Q: What does r²SCAN+rVV10 give for ordered Hf0.75Ti0.25O2 (Immm) (on the lattice of Hf3SiO8)?
A: The calculated electronic band gap is 3.21 eV.

Task: estimate the evGW0@r²SCAN result for ZnO (P4_2/mnm) (+0.8% uniaxial strain along [001]).
Answer: calculated electronic band gap 2.76 eV
Measurements on unstrained ZnO (P63mc) find a band gap of 3.3 eV (298 K).

Q: What does DFT-HSE06 give for Sc3SeTe2 (Immm)?
A: The calculated electronic band gap is 0.00 eV.

Q: What does DFT-HSE06 give for In4AlGaP2As4 (Cm) (-1.5% biaxial strain in the (001) plane)?
A: The calculated electronic band gap is 1.03 eV.

Task: estimate the HISS result for ZrAgIn (Cmcm).
Answer: calculated electronic band gap 0.00 eV

Q: What does DFT-PBEsol give for Mg2Si2PAs3 (C2)?
A: The calculated electronic band gap is 1.06 eV.

Q: What does DSH give for AlB4N5 (I-4) (+3% biaxial strain in the (001) plane)?
A: The calculated electronic band gap is 5.55 eV.

Task: estimate the r²SCAN50+SOC result for GeS2 (P4_12_12).
Answer: calculated electronic band gap 5.59 eV
As measured, GeS2 (amorphous, glass) has an optical gap of 3.2 eV (approximate).

Q: What does RS-DDH give for Na2TeO4 (I4/mmm)?
A: The calculated electronic band gap is 4.39 eV.

Task: estimate the DFT-HSE06 result for Nb3TiMo4 (P4/mmm).
Answer: calculated electronic band gap 0.00 eV

Task: estimate the HISS result for LaSc2Ga3 (P4/mmm) (+1.6% biaxial strain in the (001) plane, other dimensions held).
Answer: calculated electronic band gap 0.00 eV

Task: estimate the evGW0@r²SCAN result for ordered Mg0.5Zn0.5Se (R3m) (-1.2% biaxial strain in the (0001) plane).
Answer: calculated electronic band gap 3.39 eV